According to DFT-HSE06, the (F_O + Al_Si) complex in sinoite (Si₂N₂O) has an E_b (Al_Si[−] + F_O[+] → (Al_Si–F_O)[0], > 0 is attractive) of 1.57 eV and an E_b (Al_Si[−] + F_O[−] → (Al_Si–F_O)[2−], > 0 is attractive) of -0.43 eV.
According to DFT-HSE06, the (Hᵢ + N_O) complex in alpha-quartz SiO₂ [#154] (remark: N_O–H_i(-2) is lower with its parts further apart) has an E_b (Fermi level at the conduction band minimum, > 0 is attractive) of -0.93 eV.
At the DFT-HSE06 level, the (Gaᵢ + Fe_Ga) complex in α-GaN (remark: Fe_Ga–Ga_i(+1) has rearranged away from the named sites) shows an E_b (Fermi level at the conduction band minimum, > 0 is attractive) of 2.96 eV and an E_b (neutral defects, > 0 is attractive) of 3.41 eV.
At the DFT-HSE06 level, Ga on Si's site next to interstitial H in 4H-SiC [P63mc] shows an E_b (Fermi level at the valence band maximum, > 0 is attractive) of 0.99 eV, an E_b (Fermi level in the middle of the gap, > 0 is attractive) of 1.22 eV, an E_b (Fermi level at the conduction band minimum, > 0 is attractive) of -0.43 eV and an E_b (neutral defects, > 0 is attractive) of 3.33 eV.
According to DFT-HSE06, the (W_Hf + Ga_Hf) complex in HfZrO₄ (hafnium zirconium oxide) [#7] (chemically ordered alloy) (remark: the host may rearrange around Ga_Hf(+1); a level of Ga_Hf–W_Hf may be missing) has an E_b (Fermi level at the host's own trapped hole's level, > 0 is attractive) of 0.18 eV.
According to DFT-r2SCAN, Te on P's site next to a vacancy of P in zinc-blende GaP [F-43m] (remark: Te_P–v_P can rearrange into a lower defect; v_P can rearrange into a lower defect) has an E_b (Te_P[+] + V_P[+] → (Te_P–V_P)[2+], > 0 is attractive) of 0.14 eV and an E_b (Te_P[+] + V_P[−] → (Te_P–V_P)[0], > 0 is attractive) of 0.83 eV.
At the PBE0 level, the (F_O + F_O) complex in InGaZnO₄ (indium gallium zinc oxide) [#10] (chemically ordered alloy) shows an E_b (F_O[+] + F_O[+] → (F_O–F_O)[2+], > 0 is attractive) of -0.25 eV.
At the DFT-HSE06 level, the (Ta_Zr + N_O) complex in monoclinic ZrO₂ [#14] (remark: N_O–Ta_Zr(+8) may not be converged) shows an E_b (Fermi level at the host's own trapped hole's level, > 0 is attractive) of -0.92 eV.